Task: estimate the WC result for hexagonal AlB2 (#191) (+2% uniaxial strain along [11-20]).
Answer: average DOS within approximately ±0.2 eV of the Fermi level 0.124 states/eV per atom

Q: What does HSE12 give for orthorhombic Pd6AgAl2 (#69)?
A: The average DOS within approximately ±0.2 eV of the Fermi level is 0.240 states/eV per atom.

Q: What does PBEsol give for tetragonal In3PAs2 (#123) (on the lattice of In3PSb2)?
A: The average DOS within approximately ±0.2 eV of the Fermi level is 0.648 states/eV per atom.

Task: estimate the LDA result for monoclinic AgInSn (#12).
Answer: average DOS within approximately ±0.2 eV of the Fermi level 0.462 states/eV per atom

Q: What does r²SCAN give for monoclinic Ir5Mn (#6) (at 4 GPa)?
A: The average DOS within approximately ±0.2 eV of the Fermi level is 0.908 states/eV per atom, the spin polarisation in the vicinity of the Fermi level is 27.02 % and the largest on-site spin moment is 3.288 μ_B.

Task: estimate the HSE06 result for trigonal MoTi2SSe5 (#156).
Answer: average DOS within approximately ±0.2 eV of the Fermi level 0.179 states/eV per atom

Q: What does GAM give for cubic LaPd4Zn (#216)?
A: The average DOS within approximately ±0.2 eV of the Fermi level is 0.454 states/eV per atom and the relative energy vs. the Cmmm polymorph is 73.80 meV/atom.

Q: What does r²SCAN give for φ-AgIn2 (+1.5% uniaxial strain along [110], other dimensions held)?
A: The average DOS within approximately ±0.2 eV of the Fermi level is 0.388 states/eV per atom, the energy relative to the unstrained structure is 1.101 meV/atom and the σ_uniaxial (tensile > 0) is 0.991 GPa.

Q: What does r²SCAN give for orthorhombic Ru7Pt (#42) (+1% uniaxial strain along [010])?
A: The average DOS within approximately ±0.2 eV of the Fermi level is 0.862 states/eV per atom, the energy relative to the unstrained structure is 2.414 meV/atom and the σ_uniaxial (tensile > 0) is 5.673 GPa.

Q: What does LDA (VWN) give for Ti3Co2Cu (P4/mmm) (+2.25% shear strain between [001] and [100])?
A: The average DOS within approximately ±0.2 eV of the Fermi level is 1.218 states/eV per atom.

Q: What does PBEsol+SOC give for cubic Mn6FeAlO2 (#225)?
A: The average DOS within approximately ±0.2 eV of the Fermi level is 0.554 states/eV per atom, the largest on-site spin moment is 2.997 μ_B and the highest atom-resolved orbital moment mL in absolute value is 0.065 μ_B.

Task: estimate the MS-B86bl result for hexagonal YRu3B2 (#191).
Answer: average DOS within approximately ±0.2 eV of the Fermi level 0.643 states/eV per atom